{"compound": "alpha-CsPbI3", "method": "HSE06@PBE", "calculated smallest direct gap [eV]": 1.877}
{"compound": "ordered ZnTe0.5Se0.5", "space_group": "P-4m2, tetragonal", "method": "GW (G₀W₀@PBE)", "calculated smallest direct gap [eV]": 1.615, "experiment": "ZnTe0.5Se0.5 (alloy, F-43m): band gap 2.12 eV"}